Computed values

Task: estimate the r²SCAN result for the (021) Sc3 Te1 surface in Cmcm (terminated by Sc over ScTe).
Answer: workfunction 3.3 eV

Q: What does r2SCAN with HSE06 band edges give for a S-for-N substitution in N2 O3 Zr3 in Cm (at (0.09, 0, 0.18), Wyckoff 2a) (remark: further charges may be stable)?
A: The number of unpaired electrons in the +1 charge state is 0.00 and the number of unpaired electrons in the 0 charge state is 1.

Q: What does HSE give for a configurationally random alloy of Cu₂CdGeTe₁.₅Se₂.₅ in I4̄2m?
A: The Eg to the CB edge at the BZ-boundary k-point (0.5, 0.5, 0) is 1.02 eV.

Task: estimate the r²SCAN result for the C–Ge complex (C(Al)–Ge(Al)) in corundum (Al₂O₃) (remark: C_Al–Ge_Al(-3) has rearranged away from the named sites; the host may rearrange around C_Al–Ge_Al(-3); C_Al–Ge_Al(-4) can rearrange into a lower defect; C_Al–Ge_Al(-4) has rearranged away from the named sites; the host may rearrange around C_Al–Ge_Al(-4); C_Al–Ge_Al(-4) may not be converged).
Answer: transition level (−3/−4) above Ev 5.96 eV